{"formula": "monoclinic ordered W0.5Mo0.5", "sg": "P2_1/m", "xc": "PBE", "computed band gap [eV]": 0.0}